Relaxed structures from a DFT study of Ta on Hf's site next to Y on Hf's site in HfO2 (Pca21)

They can include metastable forms and reference structures, such as a clean host or a free molecule. Learned potentials proposed many of the starting structures, and made any amorphous part.

A periodic cell (Hf46O96TaY, charge +1, net moment 1 μB), relaxed in HSE06:
144
Lattice="-5.245 -10.0681 5.0615 -5.245 5.0341 -10.1229 5.245 -5.0341 -10.1229" pbc="T T T"
Hf -0.157 -1.199 -17.727
O -1.383 0.176 -16.478
O -1.406 -4.832 -16.449
O -0.694 -2.167 -15.903
Hf -2.44 -6.187 -15.179
Hf 0.175 -3.862 -15.18
Hf -2.451 -1.179 -15.19
O -3.778 -5.151 -13.957
O -1.192 -4.863 -13.92
O -3.83 -0.182 -13.923
O -1.217 0.178 -13.911
O -4.535 -8.039 -13.532
O -1.945 -7.207 -13.374
O -4.548 -2.853 -13.372
O 0.708 -2.863 -13.373
O -1.913 -2.174 -13.384
Hf -2.788 -8.921 -12.682
Y -5.373 -6.216 -12.677
Hf 2.446 -3.856 -12.652
Hf -0.175 -6.211 -12.647
Hf -2.788 -3.844 -12.633
Hf -0.18 -1.194 -12.625
Hf -2.792 1.185 -12.647
O -3.995 -10.293 -11.401
O -1.417 -9.874 -11.386
O 1.221 -5.232 -11.39
O -1.389 -4.834 -11.385
O 3.854 -4.819 -11.371
O -4.037 -0.164 -11.39
O -1.414 0.193 -11.38
O -3.977 -5.158 -11.324
O -3.48 -7.827 -10.937
O -0.758 -7.221 -10.856
O 1.904 -2.856 -10.86
O -3.338 -2.813 -10.846
O -5.952 -2.152 -10.826
O -0.709 -2.171 -10.83
O -3.347 2.191 -10.85
O -6.135 -7.347 -10.747
Hf -2.432 -11.266 -10.123
Hf -5.033 -9.016 -10.09
Hf 0.157 -8.886 -10.126
Hf -2.47 -6.189 -10.125
Hf 2.79 -6.215 -10.135
Hf 0.171 -3.864 -10.115
Hf -5.067 -3.838 -10.105
Hf -2.457 -1.16 -10.107
Hf -5.085 1.17 -10.12
O -3.827 -10.273 -8.855
O -1.216 -9.881 -8.865
O 1.426 -5.223 -8.867
O -1.221 -4.856 -8.859
O 4.094 -4.839 -8.918
O -3.847 -0.19 -8.858
O -6.472 0.198 -8.857
O -3.846 -5.228 -8.827
O -6.457 -4.834 -8.83
O -1.222 0.193 -8.844
O -1.898 -12.248 -8.309
O -4.538 -7.908 -8.336
O 0.704 -7.889 -8.323
O -1.923 -7.22 -8.325
O 3.33 -7.187 -8.318
O -4.539 -2.857 -8.294
O 0.685 -2.888 -8.282
O -7.171 -2.156 -8.299
O -1.921 -2.168 -8.294
O -4.539 2.149 -8.303
O -7.187 -7.164 -8.242
Hf -0.156 -11.225 -7.614
Hf -2.784 -8.895 -7.57
Hf 2.447 -8.884 -7.594
Hf -5.413 -6.221 -7.573
Hf -0.178 -6.211 -7.585
Hf -2.797 -3.861 -7.575
Hf 2.467 -3.864 -7.622
Hf -8.027 -3.827 -7.565
Hf -5.417 -1.164 -7.59
Hf -0.174 -1.182 -7.58
Hf -2.79 1.161 -7.583
O -4.039 -10.252 -6.322
O 1.216 -10.273 -6.33
O -1.4 -9.951 -6.344
O -9.34 -5.162 -6.288
O -4.038 -5.223 -6.308
O 1.215 -5.194 -6.327
O -6.672 -4.856 -6.312
O -1.413 -4.856 -6.32
O -4.03 -0.199 -6.325
O -1.407 0.179 -6.316
O -0.66 -12.348 -5.753
O -3.322 -7.906 -5.78
O 1.908 -7.879 -5.806
O -5.932 -7.212 -5.76
O -0.717 -7.218 -5.792
O -3.317 -2.867 -5.763
O 2.046 -2.825 -5.793
O -5.968 -2.182 -5.793
O -0.658 -2.18 -5.76
O -3.315 2.154 -5.772
O -8.601 -2.892 -5.744
Ta 0.184 -13.933 -5.077
Hf -7.677 -6.236 -5.051
Hf -5.076 -3.856 -5.055
Hf -2.449 -1.174 -5.05
Hf -2.481 -11.239 -5.038
Hf -5.077 -8.904 -5.044
Hf 0.168 -8.894 -5.049
Hf -2.46 -6.216 -5.047
Hf 0.16 -3.889 -5.04
O -3.862 -10.28 -3.78
O -1.291 -9.803 -3.842
O -9.082 -5.273 -3.825
O -3.839 -5.221 -3.789
O -6.459 -4.848 -3.79
O -1.206 -4.839 -3.8
O -3.828 -0.19 -3.798
O -1.214 0.182 -3.786
O -1.969 -12.288 -3.325
O -4.55 -2.862 -3.251
O 0.716 -2.846 -3.277
O -4.529 -7.902 -3.245
O -7.156 -7.212 -3.244
O -1.931 -7.175 -3.22
O -1.92 -2.169 -3.236
Hf -2.78 -8.896 -2.522
Hf -5.404 -6.212 -2.53
Hf -0.169 -6.21 -2.514
Hf -2.803 -3.86 -2.524
Hf -0.188 -1.186 -2.525
O -4.038 -5.218 -1.263
O -1.417 -4.835 -1.266
O -4.039 -10.249 -1.236
O -1.424 -9.864 -1.205
O -3.333 -7.893 -0.701
O -5.945 -7.201 -0.721
O -3.346 -2.856 -0.726
O -0.714 -2.173 -0.727
Hf -5.084 -8.877 0.018
Hf -2.46 -6.203 0
Hf -2.502 -11.136 0.07
O -3.854 -10.228 1.322
O -3.85 -5.217 1.264
O -4.531 -7.883 1.818

A periodic cell (Hf46O96TaY), relaxed in HSE06:
144
Lattice="-5.245 -10.0681 5.0615 -5.245 5.0341 -10.1229 5.245 -5.0341 -10.1229" pbc="T T T"
Hf -0.157 -1.18 -17.719
O -1.408 0.185 -16.481
O -1.408 -4.838 -16.448
O -0.701 -2.166 -15.908
Hf -2.444 -6.196 -15.178
Hf 0.171 -3.855 -15.181
Hf -2.455 -1.172 -15.194
O -3.772 -5.154 -13.952
O -1.19 -4.859 -13.922
O -3.839 -0.19 -13.923
O -1.22 0.193 -13.925
O -4.524 -8.038 -13.532
O -1.931 -7.208 -13.376
O -4.547 -2.854 -13.37
O 0.712 -2.855 -13.378
O -1.909 -2.165 -13.387
Hf -2.78 -8.923 -12.675
Hf -0.165 -6.208 -12.65
Hf 2.451 -3.853 -12.653
Hf -2.8 1.173 -12.65
Y -5.371 -6.238 -12.62
Hf -2.783 -3.841 -12.637
Hf -0.172 -1.172 -12.649
O -4.016 -10.259 -11.403
O -1.408 -9.882 -11.386
O 1.234 -5.231 -11.392
O -1.374 -4.831 -11.391
O 3.864 -4.817 -11.377
O -4.037 -0.165 -11.388
O -1.41 0.195 -11.388
O -3.95 -5.145 -11.326
O -3.379 -7.85 -10.93
O 1.912 -2.858 -10.86
O -0.719 -7.206 -10.85
O -3.339 -2.808 -10.848
O -5.947 -2.15 -10.82
O -0.705 -2.167 -10.842
O -3.34 2.183 -10.841
O -6.002 -7.238 -10.689
Hf -2.447 -11.247 -10.12
Hf -5.068 -8.9 -10.106
Hf 0.166 -8.884 -10.126
Hf -2.458 -6.191 -10.131
Hf 2.798 -6.206 -10.129
Hf -5.074 -3.852 -10.109
Hf 0.174 -3.859 -10.122
Hf -2.453 -1.162 -10.114
Hf -5.084 1.176 -10.118
O -3.825 -10.259 -8.856
O -1.207 -9.882 -8.865
O 1.429 -5.214 -8.861
O -1.217 -4.854 -8.86
O 4.106 -4.84 -8.923
O -3.846 -0.189 -8.857
O -6.469 0.196 -8.853
O -3.841 -5.23 -8.83
O -6.46 -4.835 -8.829
O -1.221 0.193 -8.848
O -1.9 -12.243 -8.306
O -4.53 -7.914 -8.295
O 0.707 -7.893 -8.32
O -1.921 -7.223 -8.325
O 3.33 -7.187 -8.316
O -4.544 -2.863 -8.296
O 0.662 -2.881 -8.301
O -7.173 -2.163 -8.299
O -1.932 -2.167 -8.303
O -4.543 2.158 -8.301
O -7.19 -7.18 -8.24
Hf -0.152 -11.235 -7.617
Hf -2.782 -8.904 -7.572
Hf 2.45 -8.882 -7.589
Hf -5.413 -6.218 -7.587
Hf -0.181 -6.217 -7.587
Hf -8.025 -3.858 -7.594
Hf -2.798 -3.861 -7.578
Hf 2.431 -3.844 -7.579
Hf -5.419 -1.171 -7.59
Hf -0.18 -1.18 -7.578
Hf -2.795 1.167 -7.585
O -4.035 -10.257 -6.322
O 1.215 -10.282 -6.329
O -1.395 -9.962 -6.343
O -9.331 -5.17 -6.298
O -4.039 -5.228 -6.312
O 1.198 -5.232 -6.324
O -6.67 -4.857 -6.313
O -1.417 -4.859 -6.323
O -4.035 -0.193 -6.325
O -1.414 0.187 -6.32
O -3.313 -7.916 -5.767
O 1.913 -7.89 -5.798
O -5.927 -7.21 -5.76
O -0.718 -7.23 -5.791
O -8.595 -2.901 -5.752
O -3.334 -2.867 -5.769
O 1.894 -2.859 -5.786
O -5.965 -2.182 -5.789
O -0.72 -2.175 -5.771
O -3.323 2.168 -5.778
O -0.656 -12.354 -5.747
Ta 0.196 -13.938 -5.076
Hf -7.671 -6.239 -5.053
Hf -5.077 -3.863 -5.056
Hf 0.163 -3.866 -5.059
Hf -2.458 -1.174 -5.056
Hf -2.473 -11.245 -5.028
Hf -5.071 -8.904 -5.049
Hf 0.169 -8.907 -5.041
Hf -2.455 -6.219 -5.043
O -3.863 -10.282 -3.789
O -1.286 -9.815 -3.837
O -9.074 -5.275 -3.83
O -3.84 -5.224 -3.79
O -6.452 -4.855 -3.787
O -1.218 -4.843 -3.793
O -3.833 -0.183 -3.796
O -1.215 0.185 -3.794
O -1.984 -12.285 -3.297
O -4.543 -2.864 -3.251
O 0.697 -2.864 -3.255
O -4.533 -7.906 -3.246
O -7.155 -7.212 -3.243
O -1.928 -7.182 -3.218
O -1.926 -2.163 -3.237
Hf -2.777 -8.908 -2.523
Hf -5.401 -6.221 -2.521
Hf -0.171 -6.207 -2.518
Hf -2.795 -3.863 -2.527
Hf -0.181 -1.183 -2.537
O -4.037 -10.256 -1.255
O -4.032 -5.215 -1.263
O -1.413 -4.835 -1.261
O -1.43 -9.841 -1.208
O -3.338 -7.885 -0.71
O -5.948 -7.206 -0.713
O -3.33 -2.858 -0.718
O -0.708 -2.168 -0.728
Hf -2.451 -11.242 0.025
Hf -5.07 -8.894 0.007
Hf -2.455 -6.208 0
O -3.841 -10.259 1.294
O -3.845 -5.222 1.267
O -4.53 -7.899 1.814

A periodic cell (Hf46O96TaY, charge -1, net moment 1 μB), relaxed in HSE06:
144
Lattice="-5.245 -10.0681 5.0615 -5.245 5.0341 -10.1229 5.245 -5.0341 -10.1229" pbc="T T T"
Hf -0.175 -1.186 -17.7
O -1.404 -4.842 -16.45
O -1.405 0.196 -16.421
O -0.706 -2.171 -15.882
Hf -2.448 -6.21 -15.183
Hf 0.171 -3.867 -15.183
Hf -2.451 -1.174 -15.172
O -3.841 -5.221 -13.917
O -1.211 -4.836 -13.91
O -3.833 -0.184 -13.914
O -1.213 0.191 -13.905
O -1.907 -7.207 -13.366
O -4.54 -2.864 -13.362
O 0.705 -2.862 -13.376
O -1.921 -2.167 -13.359
O -4.5 -7.871 -13.217
Hf 2.451 -3.871 -12.657
Hf -0.168 -1.175 -12.651
Hf -2.799 -8.896 -12.631
Hf -5.422 -6.2 -12.633
Hf -0.176 -6.213 -12.647
Hf -2.795 -3.863 -12.649
Hf -2.793 1.18 -12.636
O -4.037 -10.263 -11.363
O -1.402 -9.88 -11.377
O -4.029 -5.222 -11.379
O 1.19 -5.215 -11.383
O 3.774 -4.915 -11.423
O -1.415 -4.845 -11.384
O -4.031 -0.196 -11.386
O -1.403 0.187 -11.383
O -3.3 -7.923 -10.767
O -5.955 -7.191 -10.82
O -0.701 -7.204 -10.832
O -3.323 -2.866 -10.833
O 1.935 -2.855 -10.849
O -5.949 -2.176 -10.845
O -0.698 -2.168 -10.84
O -3.316 2.144 -10.811
Hf -2.458 -11.248 -10.125
Hf -5.077 -8.888 -10.114
Hf 0.172 -8.905 -10.115
Hf -2.448 -6.208 -10.111
Hf 2.782 -6.226 -10.103
Hf -5.077 -3.857 -10.112
Hf 0.174 -3.857 -10.12
Hf -2.449 -1.175 -10.118
Hf -5.076 1.169 -10.11
O -1.214 -9.904 -8.852
O -3.837 -5.224 -8.853
O 1.382 -5.23 -8.855
O -6.459 -4.847 -8.857
O -1.217 -4.84 -8.856
O -3.834 -0.2 -8.855
O -6.463 0.173 -8.858
O -1.211 0.185 -8.859
O -3.839 -10.261 -8.846
O 3.952 -4.921 -8.795
O -1.9 -12.269 -8.36
O -4.555 -7.896 -8.291
O 0.698 -7.895 -8.311
O 3.329 -7.258 -8.306
O -7.173 -7.197 -8.298
O -1.916 -7.194 -8.292
O -4.534 -2.865 -8.308
O 0.719 -2.858 -8.314
O -7.142 -2.179 -8.324
O -1.91 -2.172 -8.312
O -4.549 2.149 -8.294
Ta -0.224 -11.231 -7.57
Hf -2.802 -8.881 -7.594
Hf 2.433 -8.918 -7.585
Hf -5.42 -6.197 -7.582
Hf -0.166 -6.205 -7.583
Hf -2.788 -3.86 -7.588
Hf 2.46 -3.872 -7.596
Hf -8.051 -3.845 -7.577
Hf -5.411 -1.177 -7.586
Hf -0.164 -1.171 -7.588
Hf -2.791 1.175 -7.591
O -9.207 -5.295 -6.366
O 1.21 -10.263 -6.321
O -4.026 -10.248 -6.325
O -1.4 -9.767 -6.318
O -4.019 -5.222 -6.327
O 1.225 -5.217 -6.325
O -6.625 -4.823 -6.326
O -1.399 -4.833 -6.327
O -4.023 -0.191 -6.326
O -1.408 0.185 -6.33
O -0.73 -12.084 -5.886
O -3.333 -7.885 -5.777
O 1.917 -7.896 -5.777
O -5.956 -7.197 -5.779
O -0.685 -7.169 -5.754
O -3.317 -2.868 -5.781
O 1.922 -2.853 -5.784
O -8.503 -2.83 -5.818
O -0.697 -2.171 -5.784
O -5.913 -2.148 -5.765
O -3.333 2.166 -5.784
Hf -2.455 -11.201 -5.081
Hf -5.08 -8.879 -5.057
Hf 0.17 -8.893 -5.066
Hf -7.713 -6.19 -5.064
Hf -2.444 -6.203 -5.059
Hf -5.073 -3.857 -5.058
Hf 0.178 -3.854 -5.055
Hf -2.445 -1.179 -5.058
Y 0.127 -13.902 -5.032
O -3.84 -10.25 -3.793
O -1.226 -9.874 -3.794
O -3.833 -5.219 -3.799
O -6.458 -4.845 -3.797
O -1.209 -4.845 -3.796
O -3.837 -0.196 -3.795
O -1.214 0.175 -3.804
O -9.061 -5.266 -3.741
O -1.878 -12.274 -3.314
O -4.537 -7.891 -3.256
O -7.155 -7.218 -3.251
O -1.911 -2.19 -3.263
O -1.92 -7.2 -3.246
O -4.537 -2.865 -3.243
O 0.711 -2.86 -3.246
Hf -2.797 -8.888 -2.525
Hf -5.422 -6.208 -2.534
Hf -0.171 -6.21 -2.527
Hf -2.792 -3.863 -2.528
Hf -0.168 -1.17 -2.514
O -4.034 -10.249 -1.268
O -1.417 -9.876 -1.259
O -4.033 -5.229 -1.268
O -1.41 -4.852 -1.263
O -3.33 -7.893 -0.725
O -5.958 -7.207 -0.742
O -3.333 -2.875 -0.721
O -0.701 -2.183 -0.708
Hf -2.462 -11.233 0.017
Hf -5.084 -8.878 0.013
Hf -2.457 -6.212 0.011
O -3.848 -10.23 1.251
O -3.854 -5.227 1.263
O -4.552 -7.861 1.8

A periodic cell (Hf46O96TaY, charge +1, net moment 1 μB), relaxed in DD-r2SCAN (21.2% exact exchange):
144
Lattice="-5.2256 -10.0338 5.043 -5.2256 5.0169 -10.086 5.2256 -5.0169 -10.086" pbc="T T T"
Hf -0.156 -1.188 -17.667
O -1.391 -4.807 -16.392
O -1.357 0.206 -16.413
O -0.683 -2.141 -15.834
Hf -2.429 -6.163 -15.129
Hf 0.174 -3.847 -15.127
Hf -2.441 -1.169 -15.135
O -3.765 -5.132 -13.914
O -1.194 -4.838 -13.872
O -3.82 -0.185 -13.874
O -1.213 0.18 -13.86
O -4.521 -8.023 -13.471
O -1.943 -7.172 -13.316
O 0.7 -2.859 -13.312
O -4.537 -2.848 -13.314
O -1.912 -2.158 -13.325
Y -5.345 -6.185 -12.653
Hf -2.772 -8.892 -12.639
Hf -0.172 -6.187 -12.604
Hf -2.775 -3.831 -12.589
Hf 2.438 -3.844 -12.607
Hf -0.177 -1.19 -12.575
Hf -2.779 1.177 -12.603
O -3.961 -10.272 -11.363
O 1.226 -5.219 -11.35
O -4.014 -0.171 -11.35
O -1.398 -9.833 -11.348
O -3.959 -5.149 -11.287
O -1.376 -4.812 -11.347
O 3.851 -4.791 -11.329
O -1.401 0.198 -11.34
O -3.45 -7.816 -10.882
O -0.743 -7.187 -10.806
O 1.903 -2.851 -10.81
O -3.32 -2.814 -10.795
O -0.702 -2.156 -10.779
O -5.926 -2.142 -10.782
O -3.328 2.175 -10.8
O -6.056 -7.303 -10.694
Hf -2.414 -11.228 -10.088
Hf 0.16 -8.858 -10.091
Hf -2.459 -6.168 -10.09
Hf 2.778 -6.189 -10.096
Hf 0.169 -3.853 -10.08
Hf -5.054 -3.831 -10.071
Hf -2.451 -1.155 -10.072
Hf -5.066 1.165 -10.086
Hf -4.994 -9.01 -10.049
O 4.069 -4.814 -8.884
O -3.811 -10.25 -8.82
O -1.215 -9.842 -8.834
O -3.84 -5.218 -8.8
O 1.41 -5.207 -8.834
O -6.444 -4.819 -8.804
O -1.226 -4.833 -8.831
O -3.841 -0.193 -8.828
O -6.455 0.203 -8.828
O -1.225 0.199 -8.814
O -1.893 -12.201 -8.268
O -4.523 -7.889 -8.297
O 0.697 -7.869 -8.281
O -1.919 -7.187 -8.285
O 3.311 -7.151 -8.272
O -4.532 -2.856 -8.257
O -1.925 -2.151 -8.254
O -7.15 -2.142 -8.26
O -4.53 2.138 -8.261
O -7.164 -7.14 -8.213
O 0.669 -2.884 -8.244
Hf -0.152 -11.186 -7.585
Hf 2.44 -8.855 -7.569
Hf -0.174 -6.185 -7.562
Hf -2.786 -3.849 -7.551
Hf 2.447 -3.845 -7.582
Hf -5.395 -1.158 -7.565
Hf -0.178 -1.174 -7.553
Hf -2.78 1.159 -7.557
Hf -2.768 -8.864 -7.54
Hf -5.391 -6.199 -7.549
Hf -7.995 -3.818 -7.543
O -4.015 -10.221 -6.299
O 1.222 -10.242 -6.312
O -1.385 -9.911 -6.322
O -9.295 -5.151 -6.27
O -4.013 -5.211 -6.29
O 1.224 -5.193 -6.306
O -6.638 -4.834 -6.294
O -1.395 -4.828 -6.304
O -4.009 -0.201 -6.304
O -1.398 0.19 -6.294
O 1.912 -7.858 -5.773
O -0.708 -7.183 -5.764
O 2.014 -2.832 -5.752
O -5.94 -2.166 -5.763
O -0.652 -12.292 -5.71
O -3.302 -7.883 -5.748
O -5.905 -7.181 -5.732
O -8.564 -2.888 -5.715
O -3.304 -2.864 -5.735
O -0.669 -2.158 -5.728
O -3.295 2.139 -5.737
Ta 0.185 -13.89 -5.059
Hf -2.471 -11.198 -5.019
Hf -5.057 -8.874 -5.025
Hf 0.169 -8.859 -5.037
Hf -7.649 -6.212 -5.037
Hf -2.446 -6.187 -5.031
Hf 0.173 -3.86 -5.035
Hf -5.057 -3.844 -5.04
Hf -2.445 -1.167 -5.035
O -3.854 -10.249 -3.767
O -1.293 -9.756 -3.835
O -9.056 -5.26 -3.816
O -3.833 -5.207 -3.781
O -6.442 -4.825 -3.781
O -1.207 -4.812 -3.791
O -3.824 -0.192 -3.785
O -1.219 0.189 -3.773
O -1.974 -12.232 -3.287
O 0.706 -2.841 -3.251
O -4.519 -7.881 -3.222
O -7.136 -7.177 -3.223
O -1.931 -7.141 -3.199
O -4.538 -2.86 -3.229
O -1.923 -2.149 -3.21
Hf -2.769 -8.866 -2.511
Hf -5.381 -6.186 -2.525
Hf -0.168 -6.182 -2.512
Hf -2.788 -3.849 -2.519
Hf -0.189 -1.179 -2.515
O -4.011 -5.206 -1.263
O -1.401 -4.812 -1.264
O -4.026 -10.216 -1.235
O -1.421 -9.842 -1.203
O -3.315 -7.874 -0.685
O -5.913 -7.167 -0.71
O -3.323 -2.854 -0.71
O -0.704 -2.154 -0.71
Hf -5.069 -8.849 0.016
Hf -2.45 -6.18 -0.004
Hf -2.516 -11.114 0.064
O -3.849 -10.2 1.311
O -3.841 -5.206 1.256
O -4.521 -7.866 1.825

A periodic cell (Hf46O96TaY), relaxed in DD-r2SCAN (21.2% exact exchange):
144
Lattice="-5.2256 -10.0338 5.043 -5.2256 5.0169 -10.086 5.2256 -5.0169 -10.086" pbc="T T T"
Hf -0.155 -1.173 -17.654
O -1.394 -4.815 -16.389
O -1.392 0.193 -16.42
O -0.69 -2.15 -15.838
Hf -2.434 -6.172 -15.124
Hf 0.171 -3.843 -15.127
Hf -2.445 -1.165 -15.138
O -3.76 -5.139 -13.904
O -1.191 -4.836 -13.872
O -3.831 -0.194 -13.873
O -1.222 0.2 -13.874
O -4.512 -8.02 -13.473
O -1.929 -7.175 -13.316
O -4.534 -2.85 -13.309
O 0.705 -2.852 -13.317
O -1.906 -2.148 -13.327
Hf -2.768 -8.894 -12.63
Y -5.346 -6.217 -12.574
Hf -0.163 -6.184 -12.605
Hf -2.769 -3.829 -12.591
Hf 2.444 -3.841 -12.608
Hf -0.169 -1.165 -12.603
Hf -2.787 1.168 -12.605
O -3.992 -10.23 -11.363
O 1.24 -5.219 -11.352
O -1.36 -4.808 -11.351
O -1.394 -9.841 -11.346
O -3.926 -5.13 -11.286
O 3.861 -4.792 -11.335
O -4.012 -0.17 -11.348
O -1.394 0.202 -11.348
O -3.361 -7.828 -10.881
O -0.708 -7.173 -10.799
O 1.912 -2.855 -10.809
O -3.318 -2.805 -10.796
O -0.694 -2.151 -10.791
O -5.917 -2.134 -10.769
O -3.32 2.168 -10.79
O -5.969 -7.202 -10.632
Hf -2.437 -11.206 -10.084
Hf -5.048 -8.872 -10.07
Hf 0.166 -8.856 -10.09
Hf -2.447 -6.167 -10.094
Hf 2.788 -6.183 -10.093
Hf -5.054 -3.839 -10.073
Hf 0.174 -3.847 -10.085
Hf -2.442 -1.155 -10.077
Hf -5.064 1.17 -10.081
O 4.08 -4.816 -8.888
O -3.817 -10.229 -8.825
O -1.209 -9.842 -8.833
O -3.832 -5.217 -8.8
O 1.416 -5.203 -8.83
O -6.442 -4.812 -8.798
O -1.219 -4.83 -8.829
O -3.838 -0.192 -8.826
O -6.451 0.202 -8.822
O -1.222 0.2 -8.817
O -1.899 -12.193 -8.264
O -4.518 -7.894 -8.252
O 0.7 -7.873 -8.278
O -1.918 -7.19 -8.283
O 3.312 -7.155 -8.274
O -4.532 -2.859 -8.253
O 0.655 -2.879 -8.258
O -1.93 -2.15 -8.26
O -7.152 -2.146 -8.257
O -4.532 2.143 -8.258
O -7.17 -7.146 -8.196
Hf -0.15 -11.195 -7.589
Hf 2.443 -8.854 -7.562
Hf -5.391 -6.194 -7.561
Hf -0.177 -6.192 -7.561
Hf -7.993 -3.846 -7.567
Hf -2.785 -3.85 -7.552
Hf 2.426 -3.835 -7.554
Hf -5.397 -1.164 -7.563
Hf -0.176 -1.173 -7.551
Hf -2.782 1.162 -7.558
Hf -2.769 -8.875 -7.545
O 1.22 -10.252 -6.308
O -4.009 -10.228 -6.3
O -1.379 -9.92 -6.319
O -9.286 -5.159 -6.278
O -4.014 -5.215 -6.291
O 1.204 -5.219 -6.302
O -6.635 -4.833 -6.292
O -1.402 -4.836 -6.301
O -4.011 -0.197 -6.303
O -1.399 0.193 -6.297
O 1.914 -7.869 -5.766
O -0.708 -7.196 -5.759
O 1.896 -2.856 -5.753
O -5.935 -2.166 -5.757
O -0.648 -12.302 -5.714
O -3.293 -7.895 -5.734
O -5.898 -7.176 -5.728
O -8.558 -2.897 -5.72
O -3.313 -2.865 -5.736
O -0.708 -2.159 -5.737
O -3.303 2.154 -5.745
Ta 0.196 -13.894 -5.059
Hf -2.461 -11.204 -5.011
Hf -5.051 -8.875 -5.032
Hf 0.169 -8.877 -5.024
Hf -7.642 -6.214 -5.038
Hf -2.445 -6.195 -5.026
Hf -5.058 -3.851 -5.039
Hf 0.164 -3.854 -5.042
Hf -2.449 -1.167 -5.038
O -3.854 -10.251 -3.777
O -1.286 -9.775 -3.824
O -9.05 -5.264 -3.82
O -3.832 -5.211 -3.778
O -6.436 -4.832 -3.776
O -1.22 -4.819 -3.781
O -3.824 -0.187 -3.783
O -1.217 0.191 -3.779
O -1.984 -12.234 -3.273
O -4.522 -7.885 -3.222
O -7.135 -7.178 -3.221
O -1.926 -7.149 -3.194
O -4.532 -2.861 -3.228
O 0.69 -2.861 -3.232
O -1.924 -2.147 -3.212
Hf -2.766 -8.878 -2.514
Hf -5.38 -6.197 -2.513
Hf -0.168 -6.183 -2.509
Hf -2.783 -3.851 -2.519
Hf -0.178 -1.177 -2.528
O -4.014 -10.225 -1.252
O -4.008 -5.203 -1.261
O -1.398 -4.811 -1.258
O -1.418 -9.8 -1.205
O -3.319 -7.864 -0.695
O -5.919 -7.173 -0.7
O -3.31 -2.856 -0.704
O -0.697 -2.151 -0.713
Hf -2.442 -11.2 0.025
Hf -5.051 -8.865 0.007
Hf -2.445 -6.183 -0.001
O -3.833 -10.228 1.287
O -3.837 -5.209 1.259
O -4.519 -7.879 1.82
